First-principles data

At the TASK level, V_O near the a-ZrO2/a-Al2O3 interface (z = 1.1 Å into a-Al2O3 (z = 0 at interface 2), bonding neighbors: 2 Al, 1 Zr) (remark: one site in one model; a lower structure may be missing; the same calculation in HSE06 missed its lab check) shows a transition level above valence band of amorphous ZrO2 (+2/0) of 3.57 eV.

At the TASK level, V_O near the a-ZrO2/a-SiO2 interface (z = 0.3 Å into a-ZrO2 (z = 0 at interface 1), bonding neighbors: 1 Si, 1 Zr) (remark: one site in one model; a lower structure may be missing; the same calculation in HSE06 missed its lab check) shows a transition level above valence band of amorphous ZrO2 (+2/0) of 3.03 eV.